First-principles data

Compound, Symmetry, Case, Theory, Remark, Result
ordered In0.25Al0.75As, P-43m, "P substituting for Al (P_Al), chemically ordered alloy", r²SCAN, -, nearest-neighbor P-As distance (charge state -1) 2.36 Å; P dopant offset from the lattice site at q = -1 1.20 Å; nearest-neighbor P-As distance (charge state -2) 2.36 Å; P dopant offset from the lattice site at q = -2 1.06 Å
"aqueous SiF3-OSiH3 + OH⁻ reaction (Si–O cleavage, SiO2 cluster model)", -, "1 additional explicit water molecule(s), etchant 1 mol/L, associative pathway", LC-ωPBE-D3(BJ)/SMD//B3LYP-D4, this method missed its lab check; with so few waters the barrier may be far off, Gibbs free energy barrier at 25 °C (largest rise from the reactants or any preceding minimum) 89.8 kJ mol⁻¹; log10 of the reaction rate per bond in 1/s from the Eyring equation at 25 °C with 1 M etchant -2.9
palladium silicide (Pd2Si), P-62m, "vacancy-mediated migration of Ti, on the Pd sublattice, in a pair with one Pd vacancy", r²SCAN, not checked against measurements; activation energies built on it missed their lab check, "migration energy in the (001) plane 1.32 eV; highest saddle-point energy for solute jumps, relative to the most stable solute–vacancy pair 1.32 eV"
ordered Mg0.5Zn0.5O, Pmc2_1, "Ce substituting for Mg (Ce_Mg), chemically ordered alloy", DD-RSH-CAM, less sure for a partly filled d or f shell; the host's gap may be too wide; not checked against measurements, double donor level (+2/+1) above Ev 3.13 eV; double donor level (+2/+1) below Ec 2.60 eV